Simulation summary

r²SCAN run on monoclinic Mg₂O₄Zr (space group C2/m), T/K = 600 finished: lattice thermal conductivity within one 100 nm grain (a) = 2.8 W/(m K), lattice thermal conductivity within one 100 nm grain (b) = 5.8 W/(m K), lattice thermal conductivity within one 100 nm grain (c) = 3.6 W/(m K)
HSE06 + spin-orbit coupling run on m-Li₂O₃Zr, electrons as charge carriers finished: Seebeck coefficient at 900 K (doping 1e+18 per cm³) = -663 μV/K, Seebeck coefficient at 900 K (doping 1e+19 per cm³) = -466 μV/K, Seebeck coefficient at 900 K (doping 1e+20 per cm³) = -277 μV/K, Seebeck coefficient at 900 K (doping 1e+21 per cm³) = -129 μV/K
r²SCAN + spin-orbit coupling run on CuInMo2O8 (space group C2/c), electrons (remark: The undoped crystal's own electrons and holes change the coefficient by 10 μV/K or more up to 10¹⁹ per cm³ at 600 K and up to 10²⁰ at 900 K, and the second set's often at heavier doping and lower temperature too. Those values hang on the gap, and on giving electrons and holes the same relaxation time. r2SCAN usually makes a gap too narrow. HSE06 gives these bands a gap of 1.18 eV) finished: Seebeck coefficient at 300 K (doping 1e+18 per cm³) = -646 μV/K, Seebeck coefficient at 300 K (doping 1e+19 per cm³) = -448 μV/K, Seebeck coefficient at 300 K (doping 1e+20 per cm³) = -252 μV/K, Seebeck coefficient at 300 K (doping 1e+21 per cm³) = -81 μV/K
HSE06 + spin-orbit coupling run on tetragonal Bi₂O₂Se (space group I4/mmm) finished: undoped conductivity over relaxation time (a, 600 K) = 0.0047 ×10¹⁸ per Ω m s, undoped conductivity over relaxation time (a, 900 K) = 0.12 ×10¹⁸ per Ω m s, undoped conductivity over relaxation time (c, 600 K) = 0.00099 ×10¹⁸ per Ω m s, undoped conductivity over relaxation time (c, 900 K) = 0.024 ×10¹⁸ per Ω m s
r²SCAN+rVV10 run on monoclinic Al₂As₄Ba₂Ca (space group C2/m), T/K = 300 finished: lattice thermal conductivity within one 100 nm grain (a) = 1.4 W/(m K), lattice thermal conductivity within one 100 nm grain (b) = 3.2 W/(m K), lattice thermal conductivity within one 100 nm grain (c) = 1.3 W/(m K)
r²SCAN run on Aurivillius-phase Bi₂O₉W₂ (space group Pbcn), T/K = 600 finished: median free path (heat carriers) = 1.1 nm, median speed (heat carriers) = 1.9 km/s, median lifetime (heat carriers) = 0.75 ps
r²SCAN run on hexagonal AgLa₃Se₇Si (space group P6₃) finished: highest polar longitudinal frequency = 447 cm-1
PBEsol + spin-orbit coupling run on tetragonal Sn₆SrY (space group P4/mmm) finished: resistivity at 300 K = 26.0 μΩ cm
r²SCAN run on hexagonal BaSiZn (space group P6₃/mmc) finished: electron phonon coupling lambda = 0.22, three lowest branches share of lambda = 19 %, superconducting temperature = 0.00 K, superconducting temperature anisotropic = 0.00 K, Sommerfeld coefficient with phonon enhancement = 1.8 mJ/(K² mol of formula units), states of both spins at Fermi level = 0.21 per eV per atom
r²SCAN run on SiB3 (space group Imma) finished: mean phonon frequency (Si) = 346 cm-1, mean phonon frequency (B) = 701 cm-1
r²SCAN run on gamma-CuMoO₄ (space group P1̄), T/K = 300 finished: cubic forces at classical thermal displacements percent of harmonic = 16, four phonon percent of heat carrying phonons scattering = 16, tunnelling percent of conductivity = 20
r²SCAN run on orthorhombic O₅Sr₂W (space group Pnma) finished: mean electronic permittivity = 4.09
r²SCAN run on orthorhombic GeMgNi (space group Pnma) finished: mean phonon frequency (Mg) = 220 cm-1, mean phonon frequency (Ni) = 166 cm-1, mean phonon frequency (Ge) = 174 cm-1
r²SCAN + spin-orbit coupling run on hexagonal MoSSe (space group P6̄m2), electrons as charge carriers (remark: The undoped crystal's own electrons and holes change the coefficient by 10 μV/K or more up to 10¹⁸ per cm³ at 600 K and up to 10¹⁹ at 900 K, and the second set's often at heavier doping and lower temperature too. Those values hang on the gap, and on giving electrons and holes the same relaxation time. r2SCAN usually makes a gap too narrow. HSE06 gives these bands a gap of 0.97 eV) finished: Seebeck coefficient at 300 K (doping 1e+18 per cm³) = -534 μV/K, Seebeck coefficient at 300 K (doping 1e+19 per cm³) = -336 μV/K, Seebeck coefficient at 300 K (doping 1e+20 per cm³) = -141 μV/K, Seebeck coefficient at 300 K (doping 1e+21 per cm³) = -23 μV/K
r²SCAN+U run on trigonal MgMnO₆Sb (space group P3̄1c), T/K = 600 finished: median free path (heat carriers) = 11 nm, median speed (heat carriers) = 3.5 km/s, median lifetime (heat carriers) = 3.2 ps
r²SCAN+rVV10 run on orthorhombic AlBa₃BrS₄ (space group Pnma) finished: mean on site force constant (Ba) = 66 N/m, mean on site force constant (Al) = 236 N/m, mean on site force constant (S) = 108 N/m, mean on site force constant (Br) = 47 N/m
r²SCAN run on Cu(AsF6)F (space group Imma) finished: mean on site force constant (Cu) = 223 N/m, mean on site force constant (As) = 814 N/m, mean on site force constant (F) = 181 N/m
r²SCAN run on BaSc2F8 (space group C2) finished: electronic permittivity = 2.33, ionic permittivity = 7.71, refractive index = 1.53, birefringence = 0.026, reflectance below the gap = 0.043, electronic polarisability = 12.0 Å³ per formula unit
r²SCAN run on monoclinic BaBiO₃ (space group C2/m) finished: static permittivity = 34.7 [experiment: static permittivity = 30.4]
r²SCAN run on Y3CuSiS7 (space group P63), at 300 K finished: lattice thermal conductivity = 2.2 W/(m K), isotopically pure lattice thermal conductivity = 2.2 W/(m K), lattice thermal conductivity in 100 nm grains = 1.6 W/(m K), lattice thermal diffusivity = 1.2 mm²/s, isochoric heat capacity = 1.83 MJ/(m³ K), heat capacity weighted anharmonic linewidth percent of frequency = 1.6
r²SCAN + spin-orbit coupling run on LaSb5O12 (space group R-3m), electrons finished: Seebeck coefficient at 300 K (doping 1e+18 per cm³) = -670 μV/K, Seebeck coefficient at 300 K (doping 1e+19 per cm³) = -472 μV/K, Seebeck coefficient at 300 K (doping 1e+20 per cm³) = -277 μV/K, Seebeck coefficient at 300 K (doping 1e+21 per cm³) = -98 μV/K
PBEsol + spin-orbit coupling run on rhombohedral C₃Ta₄ (space group R3m) finished: superconducting temperature at other mu star (0.10) = 0.00 K, superconducting temperature at other mu star (0.16) = 0.00 K
r²SCAN run on trigonal CaGeO₆W (space group P3̄1c) finished: vibrational free energy (50 K) = 72 meV/atom, vibrational free energy (100 K) = 70 meV/atom, vibrational free energy (200 K) = 62 meV/atom, vibrational free energy (298 K) = 46 meV/atom, vibrational free energy (600 K) = -37 meV/atom, vibrational free energy (1000 K) = -201 meV/atom
r²SCAN run on orthorhombic CaO₃Pt (space group Pnma), T/K = 300 finished: lattice thermal conductivity within one 100 nm grain (a) = 4.2 W/(m K), lattice thermal conductivity within one 100 nm grain (b) = 3.6 W/(m K), lattice thermal conductivity within one 100 nm grain (c) = 3.2 W/(m K)